Computed values

Ti5V7 in P-3m1 | GGA-PBEsol | formation energy 0.10 eV/atom
Cs2IrCl4IBr in I4mm | MACE-MPA-0 (machine-learned potential) | formation energy -1.25 eV/atom
Pb3SnS2Se2 in P4/mmm | rSCAN (remark: doubtful: it includes the strain energy of another functional's geometry) | formation energy -0.60 eV/atom
MoGaO4 in I4_1md | GGA-PBEsol | formation energy -1.93 eV/atom
Ta4Nb3N7 in P-6m2 | N12 | formation energy -1.11 eV/atom
In4Ga2Sb5P in C2 | rMS-RPBEl (remark: doubtful: it includes the strain energy of another functional's geometry) | formation energy 0.05 eV/atom
Hf3Zr3MnSn2 in P-62m | rev-vdW-DF2 (remark: doubtful: it includes the strain energy of another functional's geometry) | formation energy -0.38 eV/atom
HfGe2 (hafnium digermanide) in Cmcm | rVV10 (remark: doubtful: it includes the strain energy of another functional's geometry) | formation energy -0.33 eV/atom